Computed values

Q: What does hybrid DFT (HSE06) give for a (1 1 0) slab of Ag2BeSiSe4 (I-4, No. 82) (outermost layer half a plane of AgBe, subsurface Se, from the bulk band edges)?
A: The conduction band minimum below the vacuum level is 3.68 eV.

Task: estimate the DFT (r2SCAN) result for a (10-10) slab of NiSc7Cl12 (R-3, No. 148) (outermost layer Cl, subsurface Cl, Cl, half a plane of Sc, ScCl, Cl, ScCl and NiSc, from the bulk band edges).
Answer: conduction band minimum below the vacuum level 3.56 eV

Q: What does hybrid DFT (HSE06) give for a (1 1 0) slab of C4H6DyFO6 (C2/m, No. 12) (outermost layer O, subsurface DyHO, from the bulk band edges) (remark: 4f levels left out)?
A: The conduction band minimum below the vacuum level is 1.90 eV.

Q: What does hybrid DFT (HSE06) give for a (1 0 0) slab of elpasolite Cs2NaBiF6 (Fm-3m, No. 225) (outermost layer half a plane of Cs2F2, subsurface NaBiF4, from the bulk band edges)?
A: The conduction band minimum below the vacuum level is -0.37 eV.